According to DFT-r2SCAN, PdPtAu2Sn6 (P2_1/c) has a number of 4d electrons per palladium atom in filled states of 9.3, a centre of gravity of the occupied Pd 4d states with respect to the Fermi energy of -3.63 eV, a number of 5d electrons per platinum atom in filled states of 9.0, a centre of gravity of the occupied Pt 5d states with respect to the Fermi energy of -3.77 eV, a number of 5d electrons per gold atom in filled states of 9.6 and a centre of gravity of the occupied Au 5d states with respect to the Fermi energy of -5.02 eV. At the r2SCAN+rVV10 level, ordered Sr0.5Ca0.5P (P-62m) shows a K/G of 1.60, a longitudinal speed of sound of 5.71 km/s, a shear wave velocity of 3.33 km/s, a v_m of 3.70 km/s, a Debye temperature of 372 K and a minimum lattice thermal conductivity κ_min of 0.79 W m⁻¹ K⁻¹. At the DFT-r2SCAN level, YRu2 (Fd-3m) shows a local magnetic moment on Y of -0.05 μ_B and a local magnetic moment on Ru of 0.20 μ_B. At the DFT-r2SCAN level, ordered PdGa0.5Al0.5 (P2_1) shows an atomic volume of 14.5 Å³ per atom. According to r2SCAN shifted to the HSE06 gap, Sr2Pb2HoCu3O8 (P4/mmm) (remark: 4f levels left out) has a computed onset–gap separation (E_onset − E_gap) of 0.06 eV, a direct absorption onset at α = 10 μm⁻¹ of 2.83 eV, an α_dir(589 nm) of 0.00 per μm and a theoretical maximum power conversion efficiency of a 0.5 μm thick solar cell from direct absorption of 15.1 %. According to r2SCAN + spin-orbit coupling, Ba2InBiO (P2_1/m) has a spin splitting of the valence band of 0.00 meV, an α (VB spin splitting) of 0.00 eV Å, a SOC-induced conduction-band spin splitting of 0.00 meV and a conduction band spin splitting parameter α_c of 0.00 eV Å. According to DFT-r2SCAN, Rb2Pd2US4 (C2/m) has an average Bader volume per Rb atom of 27.1 Å3, an average Bader volume per Pd atom of 18.5 Å3, an average Bader volume per U atom of 18.6 Å3 and an average Bader volume per S atom of 26.9 Å3. At the DFT-r2SCAN level, Mg5CdO6 (C2/m) shows a number of 4d electrons per cadmium atom in filled states of 9.9, a Cd 4d-band center vs. VBM (occupied states) of -6.67 eV, a number of 2p electrons per oxygen atom in filled states of 5.5 and an O 2p-band center vs. VBM (occupied states) of -2.23 eV. At the DFT-r2SCAN level, MgGe2Se3 (Immm) shows a number of 4s electrons per germanium atom in filled states of 1.9, a Ge 4s-band center vs. VBM (occupied states) of -7.39 eV, a number of 4p electrons per germanium atom in filled states of 1.9, a number of 4p electrons per selenium atom in filled states of 4.7 and a Se 4p-band center vs. VBM (occupied states) of -3.48 eV. According to DFT-r2SCAN, Zr5Si3N (P6_3/mcm) has an interband imaginary permittivity ε″ at 0.5 eV of 42, an interband imaginary permittivity ε″ at 0.75 eV of 33, an interband imaginary permittivity ε″ at 1 eV of 26, an interband imaginary permittivity ε″ at 1.25 eV of 20, an interband imaginary permittivity ε″ at 1.5 eV of 17 and an interband imaginary permittivity ε″ at 2 eV of 19. At the r2SCAN+rVV10 level, Sr2P7Cl (C2/c) shows a number of 3p electrons per phosphorus atom in filled states of 3.6, a number of 3p electrons per chlorine atom in filled states of 5.8 and a Cl 3p-band center vs. VBM (occupied states) of -3.74 eV. At the DFT-r2SCAN level, Cu2Zn3(AsO4)4 (P1) shows an elastic tensor component C24 of -1.0 GPa, an elastic tensor component C25 of 7.6 GPa, an elastic tensor component C26 of 7.7 GPa, an elastic tensor component C34 of -23.7 GPa, an elastic tensor component C35 of 1.2 GPa and an elastic tensor component C36 of 2.4 GPa. According to DFT-r2SCAN, Ce2PS (I4_1/amd) has an ε_1 at 633 nm of 4.1 and an imaginary part of the relative permittivity at 633 nm of 4.7. At the r2SCAN + spin-orbit coupling level, ordered Ga0.5Al0.5As0.5P0.5 (R3m) shows a valence-band spin-orbit splitting Δ_SO of 0.21 eV, a spin splitting of the valence band of 0.00 meV and a SOC-induced conduction-band spin splitting of 0.00 meV. At the DFT-r2SCAN level, Co3NiRh4 (I4/mmm) shows a saturation magnetisation μ_0M_s of 1.27 T and a DOS spin polarization at E_F of -55 %. According to DFT-r2SCAN, Ca5LaGa6 (Cmmm) has a bulk modulus K of 44 GPa. At the r2SCAN+U level, Co3PaO6 (P-1) shows an atomic volume of 15.4 Å³ per atom. According to r2SCAN+U, BiMg30NiO32 (Pmmm) has a spin splitting between the valence band edges of 0.84 eV and an opposite-spin CBM relative to the overall CBM of 0.01 eV. At the r2SCAN+rVV10 level, Cs3TaS4 (Pnma) shows an elastic tensor component C11 of 32.6 GPa, an elastic tensor component C12 of 15.1 GPa, an elastic tensor component C13 of 11.0 GPa, an elastic tensor component C22 of 25.2 GPa, an elastic tensor component C23 of 14.2 GPa and an elastic tensor component C33 of 30.9 GPa. At the r2SCAN+rVV10 level, TlAuSe (Imma) shows a formation energy of -0.27 eV per atom. At the DFT-r2SCAN level, CrAl14 (P4_2/mnm) shows an electric field gradient V_zz at Cr of 0.68 ×10²¹ V/m², an EFG asymmetry parameter η at the Cr site of 0.77, a magnitude of the Cr quadrupole coupling constant of 2.46 MHz and a position of the highest-frequency peak in the chromium NQR spectrum of 1.34 MHz. At the DFT-HSE06 level, (N2H6)(C2O2N8) (P-1) shows a computed energy band gap of 4.40 eV. According to DFT-r2SCAN, UCm6O12 (R-3) has a formation energy of -3.56 eV per atom. At the DFT-r2SCAN level, La6Ru2RhAu (R3) shows a reflectivity at 450 nm of 51 %, a reflectivity at 550 nm of 53 %, a reflectivity at 633 nm of 52 % and a reflectivity at 650 nm of 52 %.